Calculated properties

With LDA+SOC, we obtain for a (112̄0) slab of AlCu (approximately 10 Å thick, with Ga on the outermost Al sites) a work function of 4.51 eV.

Calculations on a (100)-oriented surface of ordered TiGe₀.₅Si₁.₅ in C2 (8.5 Å thick film) with GGA-PBEsol yield a work function of 4.28 eV.